Computed values

AsLuO3 (R3c) by DFT-HSE06 -> magnetic moment per atom 0.0 μ_B/atom
BaBiO(BO3) (C2/m) by DFT-r2SCAN -> magnetic moment per atom 0.0 μ_B/atom
LiTcO4 (P21/c) by DFT-r2SCAN -> magnetic moment per atom 0.0 μ_B/atom
FeNiSi (P-62m) by DFT-r2SCAN -> magnetic moment per atom 0.0 μ_B/atom
chalcopyrite AgAlTe2 by DFT-PBE -> magnetic moment per atom 0.0 μ_B/atom
Br2CsIn (Amm2) by r²SCAN+rVV10 -> magnetic moment per atom 0.0 μ_B/atom
O3RaTi (P63/mmc) by DFT-r2SCAN -> magnetic moment per atom 0.0 μ_B/atom
Hf7N2O11 (P1) by DFT-PBE -> magnetic moment per atom 0.0 μ_B/atom
MgAu2O4 (I41/a) by r²SCAN+rVV10 -> magnetic moment per atom 0.0 μ_B/atom
rock-salt LuS (Fm-3m) by DFT-r2SCAN -> magnetic moment per atom 0.0 μ_B/atom
CsPtRb (F-43m) by r²SCAN+rVV10 -> magnetic moment per atom 0.0 μ_B/atom
Br6ReTl2 (Fm-3m) by DFT-r2SCAN -> magnetic moment per atom 0.0 μ_B/atom
RbPdPS4 (I4/mcm) by DFT-PBE -> magnetic moment per atom 0.0 μ_B/atom
InKO8W2 (R-3) by DFT-r2SCAN -> magnetic moment per atom 0.0 μ_B/atom
F6NaV2 (P4/nbm) by DFT-r2SCAN -> magnetic moment per atom 0.6 μ_B/atom
AsCdHgI (Pmma) by r²SCAN+rVV10 -> magnetic moment per atom 0.0 μ_B/atom
C7Os2W9 (R-3m) by DFT-r2SCAN -> magnetic moment per atom 0.0 μ_B/atom
AuCl6Tc (P-1) by DFT-r2SCAN -> magnetic moment per atom 0.0 μ_B/atom
AuBe2CrO4 (R-3m) by r²SCAN+U -> magnetic moment per atom 0.0 μ_B/atom
As3Mg4Na (R-3m) by r²SCAN+rVV10 -> magnetic moment per atom 0.0 μ_B/atom
Ge5B2O7Te6 (C2) by DFT-PBE -> magnetic moment per atom 0.0 μ_B/atom
GeOs2Sc (Fm-3m) by DFT-r2SCAN -> magnetic moment per atom 0.0 μ_B/atom
Na2Ga2O3 (C2/m) by DFT-r2SCAN -> magnetic moment per atom 0.0 μ_B/atom
NiSiTi (P-62m) by DFT-r2SCAN (remark: the magnetic order is undecided) -> magnetic moment per atom 0.0 μ_B/atom
Li2BeGeO4 (Pc) by r²SCAN+rVV10 -> magnetic moment per atom 0.0 μ_B/atom
SbSeI (I41md) by DFT-r2SCAN -> magnetic moment per atom 0.0 μ_B/atom
ScBO3 (R-3c) by DFT-PBE -> magnetic moment per atom 0.0 μ_B/atom
Na3TlCeO5 (C2/m) by DFT-r2SCAN -> magnetic moment per atom 0.0 μ_B/atom
AuI3K (C2/m) by r²SCAN+rVV10 -> magnetic moment per atom 0.0 μ_B/atom
Cs6AuO2Br (P-6m2) by DFT-r2SCAN -> magnetic moment per atom 0.0 μ_B/atom
CNb6Ta (Cm) by r²SCAN+rVV10 -> magnetic moment per atom 0.0 μ_B/atom
As2Eu2LiNa (Ibam) by DFT-r2SCAN -> magnetic moment per atom 2.3 μ_B/atom